First-principles data

Q: What does MS2 give for a free-standing 2D crystal of Bi3SbTe6 (biaxially strained in plane by +1.6%)?
A: The ionization potential is 5.4 eV.